GeSi₁₁ (#25), neutral Si vacancy (site 3 of 7), 24-atom simulation cell; DFT-PBE; mean radial shift ⟨Δr⟩ of the defect's first neighbours (negative if inward): -0.205 Å; maximum host-atom displacement: 0.335 Å
BaSn (Cmcm); WC; electronic density of states near the Fermi level (within about 0.2 eV): 0.411 states/eV per atom
ordered Zr₀.₂₅Ti₀.₇₅Si₂ (#38), neutral Ti vacancy (site 2 of 2), 36-atom simulation cell; MS2; electronic density of states near the Fermi level (within about 0.4 eV): 0.263 states/eV per atom
(100) CuW surface (#129), 4.8 Å thick layer; DFT-PBEsol; average nearest-neighbor distance ⟨d_NN⟩: 2.476 Å; vertical distance between the film's topmost and bottommost nuclei: 3.236 Å; closest atom–atom distance: 2.403 Å